Computed values

Calculations on neutral Vac_Se in Ge1 Sc1 Se1 (space group P4/nmm) (24-atom supercell, referenced to the pure elements) with GGA-PBEsol yield an E_f of 2.24 eV.
Calculations on neutral Se_i in Au1 K3 Se2 (space group R-3c) (24-atom supercell, referenced to the pure elements) with GGA-PBEsol yield an E_f of 0.51 eV.
With rSCAN, we obtain for neutral Ta_Hf in C2 Hf1 Ta1 (space group R-3m) (28-atom supercell, referenced to the pure elements) (remark: doubtful: it includes the strain energy of another functional's geometry) an E_f of 1.06 eV.
Calculations on a neutral Ta vacancy (site 7 of 7) in Ta7NbC4 (space group P3m1) (48-atom cell, from the pure elements) with HSE06 hybrid DFT (remark: doubtful: it includes the strain energy of another functional's geometry) yield an E_f of 5.84 eV.
Calculations on a neutral Se interstitial in YTlSeTe (space group P-6m2) (32-atom cell, from the pure elements) with WC (remark: doubtful: it includes the strain energy of another functional's geometry) yield an E_f of 0.20 eV.
Calculations on neutral Vac_Al (site 3 of 3) in Al6 Co2 Ni3 Ru1 (space group I4mm) (24-atom supercell, referenced to the pure elements) with GGA-PBEsol yield an E_f of 3.02 eV.
Calculations on neutral Au_Ag in Ag1 Au2 Cu1 In2 (space group P-4m2) (24-atom supercell, referenced to the pure elements) with HSE06 hybrid DFT (remark: doubtful: it includes the strain energy of another functional's geometry) yield an E_f of -0.19 eV.
Calculations on a neutral As-on-P antisite in B2PAs (space group Cm) (under +1.2% of biaxial strain in the (10-10) plane ({211} on the underlying cubic axes), 36-atom cell, from the pure elements) with PET-OMat-S (machine-learned potential) yield an E_f of 0.74 eV.